We ran r2SCAN on tetragonal Ca1 Ni4 Sn2 (I4/mcm) and found that its bulk modulus is 121 GPa. We ran r2SCAN on orthorhombic Ca1 In4 Pt1 (Cmcm) and found that its bulk modulus is 67 GPa. When Lu12Zr10GeSiO42 (P1) is calculated with r2SCAN, the bulk modulus is 114 GPa. We ran r2SCAN on hexagonal Cr1 Ir4 Os2 (P63/mmc) and found that its bulk modulus is 331 GPa. We ran r2SCAN on orthorhombic Cu3 Ge1 (Cmcm) and found that its bulk modulus is 144 GPa. We ran r2SCAN+D4 on monoclinic Ge1 Pt1 Se4 (P2/m) and found that its bulk modulus is 40 GPa. We ran r2SCAN on tetragonal Cu2 Mg5 Te16 Zn10 (I-42m) and found that its bulk modulus is 45 GPa. When rhombohedral ordered CoSe0.5S1.5 (R-3) is calculated with r2SCAN, the bulk modulus is 109 GPa. When rhombohedral O1 Si1 Y1 (R-3m) is calculated with PBEsol, the bulk modulus is 104 GPa. We ran r2SCAN+U on monoclinic O7 P2 V1 (P21) and found that its bulk modulus is 71 GPa. When tetragonal In2 Mg1 Te4 (I-4) is calculated with PBEsol, the bulk modulus is 25 GPa. We ran r2SCAN on Co5Al3Ge2 (R-3m) and found that its bulk modulus is 188 GPa.